formula & system & theory & remark & log10 of the rate constant for desorption in s⁻¹ at 200 °C & log10 of the rate constant for desorption in s⁻¹ at 300 °C & log10 of the rate constant for desorption in s⁻¹ at 400 °C \\
\hline
TaCl₄ adsorbed on the Si-terminated TaSi₂(101̄2) surface & - & detailed balance with unit sticking on rev-vdW-DF2 & this method missed its lab check on binding energies; some starts fell apart, so it may be short-lived & -8.3 & -3.7 & -0.5 \\
SiH3OCH(CH2N(CH3)2)(CH3) adsorbed on Ni/Si-terminated NiSi(111) & - & detailed balance with unit sticking on optB88-vdW//rev-vdW-DF2 & the same calculation in rev-vdW-DF2 missed its lab check on binding energies; some starts fell apart, so it may be short-lived & 5.7 & 7.8 & 9.2 \\
CH₃ on the mixed cobalt/silicon-terminated CoSi (100) surface & - & detailed balance with unit sticking on optB88-vdW//rev-vdW-DF2 & the same calculation in rev-vdW-DF2 missed its lab check on binding energies & -6.0 & -2.0 & 0.7 \\
SiF4 adsorbed on Si-terminated tetragonal MoSi2(112) & - & detailed balance with unit sticking on rev-vdW-DF2 & this method missed its lab check on binding energies & 13.0 & 13.2 & 13.3 \\
WOBr3 adsorbed on W(110) & - & detailed balance with unit sticking on optB88-vdW//rev-vdW-DF2 & the same calculation in rev-vdW-DF2 missed its lab check on binding energies; a bond is so stretched that an adsorbate may be little more than its pieces; some starts fell apart, so it may be short-lived & -35.3 & -25.8 & -19.2 \\
MoOF on Mo(110) & - & detailed balance with unit sticking on rev-vdW-DF2 & this method missed its lab check on binding energies & -40.6 & -30.4 & -23.2 \\
SiCl3CH3 adsorbed on Si-terminated PtSi(011) (axes b < a < c) & - & detailed balance with unit sticking on r²SCAN+rVV10//rev-vdW-DF2 & the same calculation in rev-vdW-DF2 missed its lab check on binding energies & 11.9 & 12.5 & 13.0 \\
TaCl₄ adsorbed on the Al-terminated Al₃Ta(110) surface & - & detailed balance with unit sticking on RPBE//rev-vdW-DF2 & the same calculation in rev-vdW-DF2 missed its lab check on binding energies; the program warned about an electronic state & -1.2 & 2.1 & 4.4 \\
CH₄ on the mixed aluminum/rhodium-terminated RhAl (110) surface & - & detailed balance with unit sticking on rev-vdW-DF2 & this method missed its lab check on binding energies & 11.4 & 11.4 & 11.4 \\
SiH2I2 adsorbed on Cu(111) & - & detailed balance with unit sticking on rev-vdW-DF2 & this method missed its lab check on binding energies; an adsorbate has partly split; some starts fell apart, so it may be short-lived & -5.4 & -1.7 & 0.9 \\
ScI₃ on the mixed aluminum/scandium-terminated Al₃Sc (111) surface & - & detailed balance with unit sticking on optB88-vdW//rev-vdW-DF2 & the same calculation in rev-vdW-DF2 missed its lab check on binding energies & -20.2 & -13.7 & -9.1 \\
AlBrI₂ adsorbate on γ-phase TiAl(110) with Al termination & - & detailed balance with unit sticking on RPBE//rev-vdW-DF2 & the same calculation in rev-vdW-DF2 missed its lab check on binding energies; some starts fell apart, so it may be short-lived & 4.4 & 6.6 & 8.1 \\
Ir(acac)(CO)2 adsorbed on Al/Ir-terminated IrAl(110) & acac: acetylacetonate & detailed balance with unit sticking on rev-vdW-DF2 & this method missed its lab check on binding energies & -9.5 & -4.6 & -1.1 \\
adsorbed H₂O on the silicon-terminated (210) surface of HfSi (indexed with b < c < a) & - & detailed balance with unit sticking on RPBE//rev-vdW-DF2 & the same calculation in rev-vdW-DF2 missed its lab check on binding energies & 9.7 & 10.6 & 11.2 \\
Ni(111) with adsorbed cyclo-C(CHCH₃)CHCHCHCH & - & detailed balance with unit sticking on optB88-vdW//rev-vdW-DF2 & the same calculation in rev-vdW-DF2 missed its lab check on binding energies & -9.9 & -4.9 & -1.4 \\
Ru(0001) with adsorbed cyclo-CH₂CH₂CH₂CH₂CHCH & - & detailed balance with unit sticking on r²SCAN+rVV10//rev-vdW-DF2 & the same calculation in rev-vdW-DF2 missed its lab check on binding energies & -2.0 & 1.3 & 3.7 \\
AlClI₂ on the mixed aluminum/cobalt-terminated CoAl (110) surface & - & detailed balance with unit sticking on rev-vdW-DF2 & this method missed its lab check on binding energies; an adsorbate has partly split; some starts fell apart, so it may be short-lived & -19.1 & -12.8 & -8.3 \\
HCN adsorbed on the Si-terminated Mo₅Si₃(110) surface & - & detailed balance with unit sticking on optB88-vdW//rev-vdW-DF2 & the same calculation in rev-vdW-DF2 missed its lab check on binding energies & 0.8 & 3.6 & 5.5 \\
Ir(Me-amd)(CO)2 adsorbed on Si-terminated IrSi(011) (axes b < a < c) & Me-amd: N,N'-dimethylacetamidinate & detailed balance with unit sticking on RPBE//rev-vdW-DF2 & the same calculation in rev-vdW-DF2 missed its lab check on binding energies & 6.7 & 9.2 & 11.0 \\
Si-terminated C49-TiSi₂(021) slab (cell edges a < c < b) with adsorbed CO & - & detailed balance with unit sticking on rev-vdW-DF2 & this method missed its lab check on binding energies & 4.5 & 6.4 & 7.7 \\
SiCl₂ on the mixed silicon/titanium-terminated Ti₅Si₃ (0001) surface & - & detailed balance with unit sticking on optB88-vdW//rev-vdW-DF2 & the same calculation in rev-vdW-DF2 missed its lab check on binding energies; the program warned about an electronic state; some starts fell apart, so it may be short-lived & -19.1 & -12.8 & -8.3 \\
AlCl on Co(0001) & - & detailed balance with unit sticking on r²SCAN+rVV10//rev-vdW-DF2 & the same calculation in rev-vdW-DF2 missed its lab check on binding energies & -16.5 & -11.0 & -7.1 \\
SiBr2 adsorbed on Si-terminated NbSi2(10-12) & - & detailed balance with unit sticking on optB88-vdW//rev-vdW-DF2 & the same calculation in rev-vdW-DF2 missed its lab check on binding energies & -3.6 & -0.1 & 2.4 \\
Rh(EtCp)(CO)2 adsorbed on Rh(111) & - & detailed balance with unit sticking on RPBE//rev-vdW-DF2 & the same calculation in rev-vdW-DF2 missed its lab check on binding energies & 4.8 & 7.2 & 8.9 \\
Ir(C2H4)2(acac) adsorbed on Ir(211) & acac: acetylacetonate & detailed balance with unit sticking on r²SCAN+rVV10//rev-vdW-DF2 & the same calculation in rev-vdW-DF2 missed its lab check on binding energies & -21.9 & -14.5 & -9.4 \\
WOF₂* on Si-terminated t-WSi₂(112) & - & detailed balance with unit sticking on r²SCAN+rVV10//rev-vdW-DF2 & the same calculation in rev-vdW-DF2 missed its lab check on binding energies; some starts fell apart, so it may be short-lived & -22.5 & -15.4 & -10.5 \\
chd adsorbed on N/Ti-terminated TiN(100) & chd: 1,3-cyclohexadiene & detailed balance with unit sticking on rev-vdW-DF2 & this method missed its lab check on binding energies & 8.9 & 10.3 & 11.2 \\
CH₃CCH* on Al-terminated θ-CuAl₂(001) & - & detailed balance with unit sticking on rev-vdW-DF2 & this method missed its lab check on binding energies & -5.9 & -1.9 & 0.8 \\
AlH2Cp adsorbed on Al/Ni-terminated NiAl(110) & - & detailed balance with unit sticking on r²SCAN+rVV10//rev-vdW-DF2 & the same calculation in rev-vdW-DF2 missed its lab check on binding energies; some starts fell apart, so it may be short-lived & -9.4 & -4.9 & -1.7 \\
SiH₄ on δ-Ni₂Si(100), Ni-terminated, in the b < a < c axis setting & - & detailed balance with unit sticking on RPBE//rev-vdW-DF2 & the same calculation in rev-vdW-DF2 missed its lab check on binding energies & 4.4 & 6.3 & 7.7 \\
I atom adsorbed on the Si-terminated CoSi₂(111) surface & - & detailed balance with unit sticking on r²SCAN+rVV10//rev-vdW-DF2 & the same calculation in rev-vdW-DF2 missed its lab check on binding energies & -13.8 & -9.0 & -5.6 \\
adsorbed AlH₂(N(CH₃)₂) on Al₃Ti(110) with Al termination & - & detailed balance with unit sticking on optB88-vdW//rev-vdW-DF2 & the same calculation in rev-vdW-DF2 missed its lab check on binding energies; some starts fell apart, so it may be short-lived & -5.0 & -1.1 & 1.7 \\